Simulation summary

## UNa₄O₅ (001) surface (I4/m, tetragonal), top layer UNa4O5, then UNa4O5
DFT (r2SCAN) results
change in distance of the outermost Na atoms from the slab midplane on relaxation: 0.01 Å
change in distance of the outermost U atoms from the slab midplane on relaxation: -0.02 Å

## B2 PdZr (111) surface (Pm3̄m, cubic), top layer half a layer of Zr, then Pd
DFT (r2SCAN) results
change in distance of the outermost Zr atoms from the slab midplane on relaxation: -0.21 Å

## SnPdSrGe₂ (100) surface (I4mm, tetragonal), top layer SnPdSrGe2, then SnPdSrGe2
DFT (r2SCAN) results
change in distance of the outermost Pd atoms from the slab midplane on relaxation: -0.26 Å
change in distance of the outermost Sn atoms from the slab midplane on relaxation: 0.16 Å
change in distance of the outermost Sr atoms from the slab midplane on relaxation: -0.09 Å

## ordered Mg₀.₅Hg₀.₅Se (112̄0) surface (P3m1, trigonal), top layer MgHgSe₂, then MgHgSe₂
r2SCAN+rVV10 results
change in distance of the outermost Mg atoms from the slab midplane on relaxation: -0.57 Å
change in distance of the outermost Hg atoms from the slab midplane on relaxation: -0.40 Å

## Ni₂Co (001) surface (Immm, orthorhombic), top layer Ni, then Co
DFT (r2SCAN) results
change in distance of the outermost Ni atoms from the slab midplane on relaxation: -0.08 Å

## ScMn₃Ba₄O₁₂ (101̄1) surface (R3̄m, rhombohedral), top layer half a layer of Sc, then Ba
DFT (r2SCAN) results
change in distance of the outermost Sc atoms from the slab midplane on relaxation: -0.30 Å

## FeB-type YNi (Pnma), (100) surface, ending in Y over Ni
DFT (r2SCAN) results
change in distance of the outermost Y atoms from the slab midplane on relaxation: -0.16 Å

## monoclinic WY₂O₆ (001) surface, top layer half a layer of Y, then 2 O
DFT (r2SCAN) results
change in distance of the outermost Y atoms from the slab midplane on relaxation: -0.22 Å